Relaxed structures from a DFT study of the reaction O-AlMe2* + O3 → O-AlMe(OOOMe)* (oxidant's insertion; following O-H* + AlMe3 → O-AlMe2* + CH4; the grafted Al is bonded to one O and one OH of the surface) on α-cristobalite SiO2(101) with 4.9 single silanols per nm²

They can include metastable forms and reference structures, such as a clean host or a free molecule. Learned potentials proposed many of the starting structures, and made any amorphous part.

A slab (AlC2H21O67Si32), relaxed in r2SCAN+rVV10 with the first 40 atoms held:
123
Lattice="12.8567 0 0 -2.0524 12.6918 0 0 0 25" pbc="T T F"
H 7.08 2.814 6
H 3.353 5.987 6
H -0.375 9.16 6
H 8.755 12.333 6
H 1.73 0.184 6.474
H 10.859 3.357 6.474
H 7.132 6.53 6.474
H 3.405 9.703 6.474
O 5.86 1.102 7.332
O 2.133 4.275 7.332
O 11.262 7.448 7.332
O 7.535 10.621 7.332
Si 6.589 2.542 7.355
Si 2.862 5.715 7.355
Si -0.866 8.888 7.355
Si 8.264 12.061 7.355
Si 2.254 0.295 7.843
O 9.267 0.518 7.774
Si 11.383 3.467 7.843
O 5.539 3.691 7.774
Si 7.656 6.64 7.843
O 1.812 6.864 7.774
Si 3.929 9.813 7.843
O 10.941 10.037 7.774
O 0 2.816 7.898
O 9.129 5.989 7.898
O 5.402 9.162 7.898
O 1.675 12.335 7.898
Si 5.232 0.017 8.345
O 2.383 1.84 8.29
Si 1.505 3.19 8.345
O 11.512 5.013 8.29
Si 10.634 6.363 8.345
O 7.785 8.186 8.29
Si 6.907 9.536 8.345
O 4.058 11.358 8.29
O 7.806 2.577 8.414
O 4.078 5.75 8.414
O 0.351 8.923 8.414
O 9.481 12.096 8.414
Si 9.103 1.719 8.85
Si 5.381 4.895 8.849
Si 10.773 11.238 8.847
O 10.409 2.672 8.864
O 6.681 5.85 8.863
Si 1.65 8.066 8.855
O 2.954 9.019 8.864
O -0.774 12.186 8.867
O 5.256 0.626 9.843
O 1.54 3.792 9.843
O 10.679 7.007 9.822
O 6.946 10.179 9.821
O 8.886 1.148 10.342
O 10.502 10.669 10.333
O 5.21 4.33 10.352
O 1.46 7.501 10.36
O 9.284 5.278 11.207
O 5.497 8.498 11.213
Si 4.628 0.378 11.31
O 0.125 2.103 11.283
Si 0.907 3.521 11.3
Si 10.029 6.713 11.262
Si 6.287 9.911 11.261
O 1.779 11.661 11.29
O -0.117 4.727 11.638
O 8.976 7.883 11.618
O 5.27 11.108 11.617
O 3.635 1.601 11.665
Si 11.05 10.801 11.845
Si 9.417 1.319 11.862
Si 5.716 4.541 11.876
Si 1.942 7.691 11.895
O -0.335 10.154 11.919
O 10.884 0.669 12.008
O 7.188 3.927 12.106
O 3.425 7.09 12.114
O 9.559 2.876 12.274
O 5.82 6.106 12.269
O 2.034 9.243 12.329
O -1.672 12.343 12.321
O 5.798 0.381 12.431
Si 12.411 1.044 12.374
O 2.064 3.545 12.43
Si 8.742 4.264 12.357
O 11.191 6.736 12.388
Si 4.968 7.472 12.356
O 7.453 9.899 12.383
Si 1.159 10.61 12.359
O 8.384 0.551 12.835
Si 3.421 2.744 12.795
O 4.676 3.764 12.83
Si -0.351 5.869 12.761
O 0.918 6.869 12.846
Si 8.757 9.018 12.751
O 10.047 9.993 12.832
Si 5.079 12.222 12.782
O 12.555 1.732 13.839
O 8.962 4.974 13.811
O 5.16 8.186 13.816
O 1.166 11.272 13.812
H 9.863 4.925 14.161
O -0.703 5.168 14.19
H 6.06 8.164 14.17
O 8.411 8.309 14.177
H 4.93 10.53 14.21
O 4.907 11.494 14.222
O 3.197 2.107 14.271
H 8.725 7.405 14.299
H -0.311 4.303 14.359
H 0.195 1.226 14.497
H 3.937 1.624 14.648
H 2.584 9.143 15.376
H 11.299 9.608 15.39
Al 0.475 11.076 15.36
O -0.805 12.582 15.495
H -0.124 8.59 15.56
C -0.583 9.527 15.882
H 3.138 10.827 15.927
C 2.547 9.938 16.108
O 1.993 0.456 16.455
O 1.062 12.381 16.6
H -0.756 9.468 16.958
H 2.246 9.697 17.119

A slab (AlC2H21O67Si32), relaxed in r2SCAN+rVV10 with the first 40 atoms held:
123
Lattice="12.8567 0 0 -2.0524 12.6918 0 0 0 25" pbc="T T F"
H 7.08 2.814 6
H 3.353 5.987 6
H -0.375 9.16 6
H 8.755 12.333 6
H 1.73 0.184 6.474
H 10.859 3.357 6.474
H 7.132 6.53 6.474
H 3.405 9.703 6.474
O 5.86 1.102 7.332
O 2.133 4.275 7.332
O 11.262 7.448 7.332
O 7.535 10.621 7.332
Si 6.589 2.542 7.355
Si 2.862 5.715 7.355
Si -0.866 8.888 7.355
Si 8.264 12.061 7.355
Si 2.254 0.295 7.843
O 9.267 0.518 7.774
Si 11.383 3.467 7.843
O 5.539 3.691 7.774
Si 7.656 6.64 7.843
O 1.812 6.864 7.774
Si 3.929 9.813 7.843
O 10.941 10.037 7.774
O 0 2.816 7.898
O 9.129 5.989 7.898
O 5.402 9.162 7.898
O 1.675 12.335 7.898
Si 5.232 0.017 8.345
O 2.383 1.84 8.29
Si 1.505 3.19 8.345
O 11.512 5.013 8.29
Si 10.634 6.363 8.345
O 7.785 8.186 8.29
Si 6.907 9.536 8.345
O 4.058 11.358 8.29
O 7.806 2.577 8.414
O 4.078 5.75 8.414
O 0.351 8.923 8.414
O 9.481 12.096 8.414
Si 10.774 11.237 8.849
Si 9.107 1.719 8.852
O 10.408 2.676 8.863
Si 5.38 4.894 8.851
O 6.681 5.849 8.863
Si 1.65 8.066 8.854
O 2.954 9.02 8.864
O -0.774 12.186 8.866
O 5.247 0.624 9.845
O 1.529 3.823 9.828
O 10.664 7.008 9.821
O 6.942 10.181 9.82
O 10.51 10.665 10.333
O 8.927 1.145 10.351
O 5.2 4.326 10.354
O 1.464 7.497 10.357
O 0.117 2.113 11.234
O 9.229 5.32 11.223
O 5.485 8.512 11.222
Si 4.61 0.379 11.308
Si 0.869 3.547 11.27
Si 10.004 6.742 11.263
Si 6.275 9.928 11.259
O 1.765 11.66 11.298
O -0.169 4.733 11.62
O 8.973 7.933 11.611
O 5.26 11.132 11.6
O 3.61 1.603 11.655
Si 11.051 10.823 11.849
Si 9.415 1.348 11.883
Si 5.689 4.539 11.884
Si 1.932 7.682 11.896
O -0.339 10.172 11.945
O 10.886 0.729 12.118
O 7.159 3.926 12.131
O 3.419 7.097 12.132
O 9.537 2.912 12.265
O 5.801 6.104 12.267
O 2.022 9.234 12.333
O -1.658 12.377 12.271
O 5.777 0.398 12.433
Si 12.438 1.077 12.369
O 2.031 3.574 12.396
Si 8.709 4.292 12.37
O 11.168 6.755 12.385
Si 4.964 7.479 12.362
O 7.433 9.932 12.388
Si 1.157 10.607 12.378
O 8.363 0.574 12.832
Si 3.374 2.755 12.767
O 4.639 3.759 12.835
Si -0.382 5.876 12.753
O 0.912 6.841 12.829
Si 8.747 9.061 12.753
O 10.028 10.043 12.835
Si 5.062 12.24 12.77
O -0.198 1.765 13.832
O 8.935 4.986 13.829
O 5.182 8.185 13.823
O 1.226 11.27 13.828
H 0.698 1.708 14.189
O 3.04 2.112 14.226
H 9.841 4.95 14.166
O -0.742 5.166 14.175
H 6.089 8.149 14.16
O 8.38 8.348 14.171
H 5.033 10.543 14.192
O 4.868 11.493 14.2
H -0.382 4.286 14.328
H 8.769 7.484 14.345
H 3.694 1.531 14.624
O -0.258 8.812 14.766
H 2.675 9.057 14.931
Al 1.248 11.119 15.522
O -0.935 9.406 15.648
C 2.756 9.459 15.936
H 5.033 0.203 16.1
H 3.626 10.056 16.175
O -0.194 10.485 16.333
C 2.056 12.552 16.573
H 3.407 0.696 16.659
H 2.264 8.925 16.738
H 2.298 12.231 17.586

A slab (AlC2H21O67Si32), relaxed in r2SCAN+rVV10 with the first 40 atoms held:
123
Lattice="12.8567 0 0 -2.0524 12.6918 0 0 0 25" pbc="T T F"
H 7.08 2.814 6
H 3.353 5.987 6
H -0.375 9.16 6
H 8.755 12.333 6
H 1.73 0.184 6.474
H 10.859 3.357 6.474
H 7.132 6.53 6.474
H 3.405 9.703 6.474
O 5.86 1.102 7.332
O 2.133 4.275 7.332
O 11.262 7.448 7.332
O 7.535 10.621 7.332
Si 6.589 2.542 7.355
Si 2.862 5.715 7.355
Si -0.866 8.888 7.355
Si 8.264 12.061 7.355
Si 2.254 0.295 7.843
O 9.267 0.518 7.774
Si 11.383 3.467 7.843
O 5.539 3.691 7.774
Si 7.656 6.64 7.843
O 1.812 6.864 7.774
Si 3.929 9.813 7.843
O 10.941 10.037 7.774
O 0 2.816 7.898
O 9.129 5.989 7.898
O 5.402 9.162 7.898
O 1.675 12.335 7.898
Si 5.232 0.017 8.345
O 2.383 1.84 8.29
Si 1.505 3.19 8.345
O 11.512 5.013 8.29
Si 10.634 6.363 8.345
O 7.785 8.186 8.29
Si 6.907 9.536 8.345
O 4.058 11.358 8.29
O 7.806 2.577 8.414
O 4.078 5.75 8.414
O 0.351 8.923 8.414
O 9.481 12.096 8.414
Si 10.774 11.237 8.848
Si 9.107 1.719 8.852
O 10.408 2.676 8.863
Si 5.38 4.894 8.851
O 6.681 5.849 8.863
Si 1.65 8.066 8.854
O 2.954 9.02 8.864
O -0.774 12.186 8.866
O 5.247 0.622 9.846
O 1.529 3.824 9.827
O 10.664 7.008 9.821
O 6.944 10.18 9.82
O 10.508 10.666 10.333
O 8.927 1.146 10.351
O 5.2 4.329 10.355
O 1.466 7.496 10.356
O 0.117 2.113 11.233
O 9.227 5.322 11.223
O 5.482 8.514 11.223
Si 4.61 0.378 11.311
Si 0.868 3.548 11.269
Si 10.003 6.744 11.262
Si 6.275 9.929 11.258
O 1.763 11.662 11.302
O -0.171 4.733 11.62
O 8.972 7.935 11.611
O 5.261 11.136 11.595
O 3.612 1.604 11.658
Si 11.048 10.824 11.848
Si 9.415 1.349 11.883
Si 5.689 4.541 11.885
Si 1.932 7.683 11.896
O -0.342 10.171 11.943
O 10.886 0.73 12.119
O 7.158 3.929 12.133
O 3.418 7.099 12.137
O 9.536 2.914 12.264
O 5.8 6.107 12.27
O 2.019 9.234 12.333
O -1.658 12.378 12.271
O 5.776 0.394 12.436
Si 12.438 1.078 12.369
O 2.031 3.576 12.394
Si 8.709 4.294 12.37
O 11.167 6.756 12.385
Si 4.963 7.482 12.364
O 7.431 9.932 12.389
Si 1.154 10.606 12.379
O 8.363 0.577 12.832
Si 3.373 2.759 12.766
O 4.638 3.762 12.836
Si -0.384 5.877 12.753
O 0.91 6.841 12.827
Si 8.746 9.062 12.753
O 10.027 10.045 12.836
Si 5.064 12.239 12.769
O -0.196 1.767 13.831
O 8.937 4.987 13.829
O 5.183 8.191 13.824
O 1.216 11.265 13.83
H 0.702 1.717 14.184
O 3.036 2.119 14.226
H 9.844 4.952 14.165
O -0.744 5.168 14.176
H 6.09 8.151 14.161
O 8.381 8.348 14.171
H 5.037 10.531 14.17
O 4.881 11.483 14.195
H -0.385 4.286 14.328
H 8.773 7.485 14.344
H 3.694 1.551 14.636
O -0.296 8.799 14.76
H 2.494 8.946 15.05
Al 1.193 11.134 15.525
O -0.974 9.387 15.641
C 2.706 9.491 15.964
H 3.589 10.116 15.996
H 4.948 0.25 16.096
O -0.245 10.482 16.323
C 1.982 12.579 16.575
H 3.318 0.71 16.671
H 2.324 9.093 16.896
H 2.243 12.261 17.585

A slab (AlC2H21O67Si32), relaxed in r2SCAN+rVV10 with the first 40 atoms held:
123
Lattice="12.8567 0 0 -2.0524 12.6918 0 0 0 25" pbc="T T F"
H 7.08 2.814 6
H 3.353 5.987 6
H -0.375 9.16 6
H 8.755 12.333 6
H 1.73 0.184 6.474
H 10.859 3.357 6.474
H 7.132 6.53 6.474
H 3.405 9.703 6.474
O 5.86 1.102 7.332
O 2.133 4.275 7.332
O 11.262 7.448 7.332
O 7.535 10.621 7.332
Si 6.589 2.542 7.355
Si 2.862 5.715 7.355
Si -0.866 8.888 7.355
Si 8.264 12.061 7.355
Si 2.254 0.295 7.843
O 9.267 0.518 7.774
Si 11.383 3.467 7.843
O 5.539 3.691 7.774
Si 7.656 6.64 7.843
O 1.812 6.864 7.774
Si 3.929 9.813 7.843
O 10.941 10.037 7.774
O 0 2.816 7.898
O 9.129 5.989 7.898
O 5.402 9.162 7.898
O 1.675 12.335 7.898
Si 5.232 0.017 8.345
O 2.383 1.84 8.29
Si 1.505 3.19 8.345
O 11.512 5.013 8.29
Si 10.634 6.363 8.345
O 7.785 8.186 8.29
Si 6.907 9.536 8.345
O 4.058 11.358 8.29
O 7.806 2.577 8.414
O 4.078 5.75 8.414
O 0.351 8.923 8.414
O 9.481 12.096 8.414
Si 1.649 8.063 8.849
Si 9.105 1.718 8.856
O 10.406 2.675 8.866
Si 5.379 4.895 8.854
O 6.682 5.849 8.863
O 2.952 9.02 8.863
Si 10.782 11.237 8.855
O -0.777 12.197 8.862
O 5.215 0.669 9.823
O 1.515 3.832 9.822
O 10.645 7.006 9.824
O 6.95 10.192 9.815
O 1.455 7.454 10.331
O 8.918 1.144 10.363
O 5.198 4.353 10.365
O 10.605 10.652 10.351
O 5.454 8.533 11.189
Si 6.258 9.936 11.238
Si 4.529 0.463 11.27
O 0.044 2.198 11.26
Si 0.837 3.612 11.266
O 9.202 5.348 11.255
Si 9.975 6.774 11.267
O 1.679 11.752 11.271
O 3.57 1.702 11.637
O -0.178 4.831 11.58
O 8.951 7.979 11.597
O 5.231 11.146 11.553
Si 9.387 1.349 11.902
Si 5.653 4.585 11.903
Si 1.922 7.714 11.859
Si 11.074 10.875 11.89
O 3.397 7.11 12.126
O 10.858 0.764 12.175
O 7.119 3.971 12.176
O 2.052 9.286 12.157
O -0.323 10.264 12.174
O -1.679 12.448 12.233
O 9.46 2.912 12.289
O 5.783 6.153 12.286
O 5.74 0.465 12.36
Si 12.415 1.137 12.394
O 1.989 3.654 12.395
Si 8.674 4.318 12.396
O 11.132 6.809 12.396
Si 4.933 7.52 12.351
O 7.393 9.96 12.387
Si 1.231 10.663 12.409
Si -0.397 5.948 12.736
Si 8.727 9.108 12.742
Si 4.988 12.28 12.667
O 8.333 0.529 12.844
Si 3.318 2.819 12.799
O 0.874 6.944 12.824
O 9.992 10.106 12.824
O 4.591 3.826 12.851
O 5.153 8.292 13.783
O 1.596 11.237 13.843
O -0.19 1.791 13.861
O 8.929 4.988 13.861
H 4.922 10.515 14.113
O 4.552 11.415 14.051
H 0.718 1.749 14.196
O 2.975 2.172 14.229
H 9.848 4.976 14.167
O -0.754 5.229 14.154
H 6.032 8.187 14.174
O 8.364 8.401 14.163
H -0.29 4.417 14.381
H 8.794 7.566 14.376
H 6.201 2.683 14.566
H 3.654 1.635 14.714
H 7.936 2.711 14.983
Al 2.844 11.504 15.01
O 4.755 0.562 15.309
C 6.93 2.531 15.364
O 6.947 1.172 15.782
H 3.236 9.21 16.047
H 6.729 3.193 16.208
O 5.684 0.878 16.379
C 3.122 10.227 16.432
H 4.012 10.457 17.024
H 2.276 10.208 17.124

A slab (AlC2H21O67Si32), relaxed in r2SCAN+rVV10 with the first 40 atoms held:
123
Lattice="12.8567 0 0 -2.0524 12.6918 0 0 0 25" pbc="T T F"
H 7.08 2.814 6
H 3.353 5.987 6
H -0.375 9.16 6
H 8.755 12.333 6
H 1.73 0.184 6.474
H 10.859 3.357 6.474
H 7.132 6.53 6.474
H 3.405 9.703 6.474
O 5.86 1.102 7.332
O 2.133 4.275 7.332
O 11.262 7.448 7.332
O 7.535 10.621 7.332
Si 6.589 2.542 7.355
Si 2.862 5.715 7.355
Si -0.866 8.888 7.355
Si 8.264 12.061 7.355
Si 2.254 0.295 7.843
O 9.267 0.518 7.774
Si 11.383 3.467 7.843
O 5.539 3.691 7.774
Si 7.656 6.64 7.843
O 1.812 6.864 7.774
Si 3.929 9.813 7.843
O 10.941 10.037 7.774
O 0 2.816 7.898
O 9.129 5.989 7.898
O 5.402 9.162 7.898
O 1.675 12.335 7.898
Si 5.232 0.017 8.345
O 2.383 1.84 8.29
Si 1.505 3.19 8.345
O 11.512 5.013 8.29
Si 10.634 6.363 8.345
O 7.785 8.186 8.29
Si 6.907 9.536 8.345
O 4.058 11.358 8.29
O 7.806 2.577 8.414
O 4.078 5.75 8.414
O 0.351 8.923 8.414
O 9.481 12.096 8.414
Si 9.103 1.719 8.848
O 10.408 2.671 8.865
Si 5.381 4.894 8.851
O 6.681 5.85 8.863
Si 1.65 8.066 8.854
O 2.953 9.019 8.864
Si 10.776 11.238 8.852
O -0.774 12.19 8.866
O 5.24 0.627 9.843
O 1.536 3.806 9.835
O 10.671 7.007 9.822
O 6.954 10.183 9.817
O 8.874 1.147 10.339
O 10.542 10.674 10.347
O 5.21 4.332 10.356
O 1.461 7.496 10.356
O 9.268 5.296 11.224
O 5.483 8.506 11.195
Si 6.276 9.918 11.248
Si 4.608 0.396 11.312
O 0.096 2.139 11.274
Si 0.892 3.551 11.288
Si 10.018 6.731 11.265
O 1.74 11.689 11.311
O -0.128 4.76 11.619
O 8.973 7.911 11.613
O 5.256 11.119 11.582
O 3.619 1.624 11.665
Si 9.398 1.322 11.858
Si 5.708 4.552 11.882
Si 1.941 7.697 11.891
Si 11.05 10.83 11.875
O 10.867 0.673 12.005
O -0.337 10.193 12.026
O 7.177 3.934 12.123
O 3.422 7.095 12.117
O 9.542 2.88 12.267
O 5.821 6.12 12.262
Si 4.966 7.484 12.347
O 2.041 9.253 12.302
O -1.683 12.384 12.318
O 5.787 0.388 12.422
Si 12.389 1.075 12.359
O 2.052 3.571 12.411
Si 8.731 4.272 12.368
O 11.18 6.76 12.39
O 7.429 9.913 12.382
Si 1.178 10.624 12.399
Si 8.741 9.043 12.749
O 8.371 0.545 12.833
Si 3.411 2.772 12.793
O 4.659 3.791 12.841
Si -0.361 5.891 12.754
O 0.911 6.887 12.844
O 10.017 10.032 12.837
Si 5.062 12.22 12.756
O 12.547 1.79 13.812
O 8.962 4.965 13.827
O 5.173 8.211 13.799
O 1.292 11.254 13.863
H 9.87 4.931 14.16
O -0.715 5.175 14.175
H 6.073 8.172 14.153
O 8.381 8.328 14.168
H 4.941 10.497 14.162
O 4.876 11.46 14.182
O 3.293 2.146 14.284
H -0.322 4.311 14.338
H 8.728 7.441 14.314
H -0.031 1.221 14.546
H 2.553 1.556 14.464
H 2.922 8.903 15.396
H 4.403 0.734 15.546
Al 1.662 11.056 15.512
O 1.315 0.322 15.558
O -0.968 11.814 15.933
H 3.869 12.5 16.071
C 2.81 9.624 16.212
C 4.893 0.078 16.266
H 3.798 9.946 16.532
O 0.181 11.174 16.51
H 2.294 9.153 17.05
H 4.557 0.118 17.296

A slab (AlC2H21O67Si32), relaxed in r2SCAN+rVV10 with the first 40 atoms held:
123
Lattice="12.8567 0 0 -2.0524 12.6918 0 0 0 25" pbc="T T F"
H 7.08 2.814 6
H 3.353 5.987 6
H -0.375 9.16 6
H 8.755 12.333 6
H 1.73 0.184 6.474
H 10.859 3.357 6.474
H 7.132 6.53 6.474
H 3.405 9.703 6.474
O 5.86 1.102 7.332
O 2.133 4.275 7.332
O 11.262 7.448 7.332
O 7.535 10.621 7.332
Si 6.589 2.542 7.355
Si 2.862 5.715 7.355
Si -0.866 8.888 7.355
Si 8.264 12.061 7.355
Si 2.254 0.295 7.843
O 9.267 0.518 7.774
Si 11.383 3.467 7.843
O 5.539 3.691 7.774
Si 7.656 6.64 7.843
O 1.812 6.864 7.774
Si 3.929 9.813 7.843
O 10.941 10.037 7.774
O 0 2.816 7.898
O 9.129 5.989 7.898
O 5.402 9.162 7.898
O 1.675 12.335 7.898
Si 5.232 0.017 8.345
O 2.383 1.84 8.29
Si 1.505 3.19 8.345
O 11.512 5.013 8.29
Si 10.634 6.363 8.345
O 7.785 8.186 8.29
Si 6.907 9.536 8.345
O 4.058 11.358 8.29
O 7.806 2.577 8.414
O 4.078 5.75 8.414
O 0.351 8.923 8.414
O 9.481 12.096 8.414
Si 1.648 8.063 8.846
Si 9.106 1.72 8.851
O 10.407 2.675 8.864
Si 5.377 4.892 8.853
O 6.68 5.847 8.863
O 2.952 9.019 8.864
Si 10.785 11.238 8.853
O -0.776 12.2 8.861
O 5.243 0.684 9.815
O 1.532 3.841 9.819
O 10.631 7.004 9.827
O 6.92 10.157 9.835
O 5.178 4.315 10.347
O 1.436 7.451 10.323
O 8.931 1.137 10.352
O 10.636 10.659 10.354
O 0.065 2.196 11.232
O 1.761 11.697 11.208
Si 4.562 0.433 11.251
Si 0.858 3.607 11.259
O 9.199 5.381 11.304
Si 9.986 6.796 11.292
O 5.481 8.52 11.318
Si 6.286 9.917 11.296
O 3.553 1.63 11.63
O -0.153 4.818 11.595
O 8.99 8.017 11.641
O 5.266 11.142 11.62
Si 1.95 7.671 11.839
Si 9.43 1.374 11.876
Si 5.676 4.523 11.876
Si -1.725 10.893 11.882
O 10.89 0.751 12.141
O 7.14 3.882 12.087
O 3.41 7.024 12.056
O 9.533 2.938 12.235
O 2.1 9.239 12.174
O -0.26 10.28 12.163
O -1.617 12.469 12.221
O 5.805 6.083 12.256
O 5.754 0.466 12.36
Si 12.441 1.137 12.367
O 2.014 3.62 12.39
Si 8.668 4.298 12.392
O 11.174 6.813 12.39
Si 4.934 7.436 12.407
O 7.451 9.977 12.413
Si 1.307 10.64 12.367
Si -0.374 5.938 12.747
Si 5.034 12.328 12.678
O 8.369 0.588 12.833
Si 3.338 2.773 12.764
O 4.628 3.742 12.834
O 0.904 6.931 12.831
Si 8.8 9.149 12.795
O 10.067 10.15 12.841
O -0.186 1.805 13.835
O 1.702 11.264 13.779
O 8.785 4.896 13.891
O 5.17 8.007 13.895
H 0.718 1.763 14.177
O 2.967 2.117 14.203
H 9.664 5.109 14.227
O -0.695 5.231 14.175
O 4.648 11.636 14.154
H -0.361 4.341 14.322
O 8.666 8.516 14.274
H 4.505 8.495 14.424
H 7.881 7.989 14.459
H 5.314 11.067 14.562
H 3.588 1.534 14.653
H 1.132 8.63 14.761
Al 2.856 11.27 15.066
O 3.676 9.686 15.422
H -0.168 9.641 15.453
C 0.703 9.026 15.68
H 5.3 1.011 15.844
C 4.852 0.104 16.267
O 1.624 9.92 16.323
H 0.439 8.225 16.368
O 2.879 9.207 16.516
H 3.835 0.343 16.592
H 3.365 12.595 17.183

A slab (AlC2H21O67Si32), relaxed in r2SCAN+rVV10 with the first 40 atoms held:
123
Lattice="12.8567 0 0 -2.0524 12.6918 0 0 0 25" pbc="T T F"
H 7.08 2.814 6
H 3.353 5.987 6
H -0.375 9.16 6
H 8.755 12.333 6
H 1.73 0.184 6.474
H 10.859 3.357 6.474
H 7.132 6.53 6.474
H 3.405 9.703 6.474
O 5.86 1.102 7.332
O 2.133 4.275 7.332
O 11.262 7.448 7.332
O 7.535 10.621 7.332
Si 6.589 2.542 7.355
Si 2.862 5.715 7.355
Si -0.866 8.888 7.355
Si 8.264 12.061 7.355
Si 2.254 0.295 7.843
O 9.267 0.518 7.774
Si 11.383 3.467 7.843
O 5.539 3.691 7.774
Si 7.656 6.64 7.843
O 1.812 6.864 7.774
Si 3.929 9.813 7.843
O 10.941 10.037 7.774
O 0 2.816 7.898
O 9.129 5.989 7.898
O 5.402 9.162 7.898
O 1.675 12.335 7.898
Si 5.232 0.017 8.345
O 2.383 1.84 8.29
Si 1.505 3.19 8.345
O 11.512 5.013 8.29
Si 10.634 6.363 8.345
O 7.785 8.186 8.29
Si 6.907 9.536 8.345
O 4.058 11.358 8.29
O 7.806 2.577 8.414
O 4.078 5.75 8.414
O 0.351 8.923 8.414
O 9.481 12.096 8.414
Si 5.379 4.891 8.849
Si 9.107 1.72 8.852
O 10.407 2.677 8.863
O 6.679 5.849 8.864
Si 1.651 8.065 8.853
O 2.953 9.021 8.863
Si 10.778 11.238 8.852
O -0.775 12.191 8.864
O 5.229 0.642 9.838
O 1.523 3.84 9.818
O 10.658 7.01 9.822
O 6.932 10.181 9.822
O 5.196 4.3 10.342
O 10.558 10.665 10.345
O 8.928 1.149 10.352
O 1.475 7.484 10.352
O 0.083 2.167 11.239
O 9.196 5.357 11.236
O 5.44 8.555 11.238
Si 4.574 0.425 11.298
Si 0.849 3.594 11.256
Si 9.983 6.772 11.261
Si 6.249 9.959 11.259
O 1.72 11.714 11.301
O 3.585 1.657 11.646
O -0.176 4.798 11.587
O 8.965 7.98 11.593
O 5.254 11.184 11.585
Si 9.407 1.37 11.885
Si 5.678 4.542 11.868
Si 1.931 7.71 11.89
Si 11.057 10.86 11.874
O 10.876 0.757 12.141
O 7.144 3.928 12.138
O -0.338 10.219 12.071
O 9.528 2.938 12.25
O 5.8 6.118 12.189
O 3.406 7.11 12.174
O 2.035 9.271 12.27
O -1.665 12.426 12.254
O 5.751 0.446 12.415
Si 12.427 1.12 12.375
O 2.011 3.637 12.378
Si 8.69 4.311 12.373
O 11.142 6.789 12.392
Si 4.962 7.483 12.36
O 7.403 9.961 12.395
Si 1.187 10.647 12.412
Si -0.395 5.919 12.738
Si 8.729 9.1 12.741
O 8.35 0.6 12.835
Si 3.343 2.806 12.764
O 4.62 3.796 12.838
O 0.88 6.912 12.834
O 10 10.093 12.835
Si 5.03 12.289 12.751
O -0.194 1.803 13.837
O 8.914 4.992 13.837
O 5.229 8.115 13.84
O 1.369 11.265 13.865
H 6.151 8.108 14.136
H 0.706 1.753 14.185
O 2.969 2.18 14.214
H 9.818 4.947 14.18
O -0.737 5.194 14.157
O 8.362 8.373 14.154
O 4.742 11.558 14.177
H -0.36 4.321 14.313
H 8.77 7.52 14.339
H 5.281 10.795 14.404
H 3.648 1.725 14.727
H 3.1 8.535 14.734
H 5.379 1.049 15.256
H 1.432 8.65 15.392
Al 1.932 11.55 15.447
C 2.496 8.67 15.631
C 4.855 0.489 16.036
O 2.87 9.966 16.122
H 2.759 7.928 16.381
H 4.196 1.165 16.59
O 0.787 10.81 16.647
H 5.635 0.196 16.745
O 1.925 10.305 17.307

A slab (AlC2H21O67Si32), relaxed in r2SCAN+rVV10 with the first 40 atoms held:
123
Lattice="12.8567 0 0 -2.0524 12.6918 0 0 0 25" pbc="T T F"
H 7.08 2.814 6
H 3.353 5.987 6
H -0.375 9.16 6
H 8.755 12.333 6
H 1.73 0.184 6.474
H 10.859 3.357 6.474
H 7.132 6.53 6.474
H 3.405 9.703 6.474
O 5.86 1.102 7.332
O 2.133 4.275 7.332
O 11.262 7.448 7.332
O 7.535 10.621 7.332
Si 6.589 2.542 7.355
Si 2.862 5.715 7.355
Si -0.866 8.888 7.355
Si 8.264 12.061 7.355
Si 2.254 0.295 7.843
O 9.267 0.518 7.774
Si 11.383 3.467 7.843
O 5.539 3.691 7.774
Si 7.656 6.64 7.843
O 1.812 6.864 7.774
Si 3.929 9.813 7.843
O 10.941 10.037 7.774
O 0 2.816 7.898
O 9.129 5.989 7.898
O 5.402 9.162 7.898
O 1.675 12.335 7.898
Si 5.232 0.017 8.345
O 2.383 1.84 8.29
Si 1.505 3.19 8.345
O 11.512 5.013 8.29
Si 10.634 6.363 8.345
O 7.785 8.186 8.29
Si 6.907 9.536 8.345
O 4.058 11.358 8.29
O 7.806 2.577 8.414
O 4.078 5.75 8.414
O 0.351 8.923 8.414
O 9.481 12.096 8.414
Si 1.65 8.062 8.85
Si 9.107 1.719 8.852
O 10.406 2.677 8.865
Si 5.378 4.893 8.856
O 6.68 5.848 8.863
O 2.952 9.021 8.863
Si 10.783 11.236 8.855
O -0.777 12.198 8.861
O 5.212 0.678 9.819
O 1.511 3.848 9.813
O 10.643 7.005 9.825
O 6.935 10.186 9.821
O 1.461 7.451 10.331
O 8.931 1.137 10.356
O 5.197 4.337 10.363
O 10.617 10.65 10.351
O 5.465 8.523 11.221
Si 4.525 0.47 11.264
O 0.058 2.212 11.259
Si 0.84 3.632 11.259
O 9.186 5.368 11.267
Si 9.973 6.786 11.27
Si 6.26 9.93 11.254
O 1.694 11.749 11.264
O 3.556 1.696 11.642
O -0.183 4.843 11.578
O 8.96 8.002 11.598
O 5.227 11.135 11.585
Si 9.414 1.362 11.887
Si 5.656 4.556 11.904
Si 1.933 7.711 11.859
Si 11.093 10.884 11.887
O 3.403 7.098 12.128
O 10.88 0.771 12.173
O 7.126 3.942 12.165
O 2.066 9.283 12.153
O -0.306 10.271 12.18
O -1.656 12.459 12.215
O 5.748 0.483 12.345
O 9.489 2.926 12.257
O 5.789 6.125 12.277
Si 12.439 1.146 12.392
O 2.004 3.691 12.373
Si 8.676 4.314 12.393
O 11.129 6.817 12.401
Si 4.942 7.493 12.369
O 7.403 9.975 12.395
Si 1.252 10.663 12.405
Si -0.396 5.958 12.737
Si 8.742 9.128 12.746
Si 5.002 12.311 12.654
O 8.352 0.551 12.828
Si 3.305 2.822 12.799
O 0.876 6.952 12.823
O 10.008 10.126 12.826
O 4.604 3.794 12.859
O 5.164 8.223 13.815
O 1.633 11.242 13.833
O -0.162 1.788 13.861
O 8.919 4.956 13.871
O 4.589 11.551 14.105
H 0.757 1.781 14.176
O 2.896 2.182 14.213
H 9.834 4.937 14.185
O -0.75 5.243 14.157
H 6.046 8.12 14.198
O 8.387 8.429 14.172
H 6.538 2.123 14.336
H 5.042 10.711 14.285
H -0.252 4.459 14.409
H 8.868 7.634 14.421
H 3.546 1.641 14.734
Al 2.844 11.562 15.02
O 4.653 0.594 15.339
C 6.865 2.449 15.325
H 7.127 3.506 15.286
H 7.718 1.861 15.673
H 3.44 9.305 16.054
O 5.789 2.378 16.253
C 3.196 10.3 16.439
O 5.471 1.028 16.478
H 2.323 10.18 17.086
H 4.022 10.616 17.082
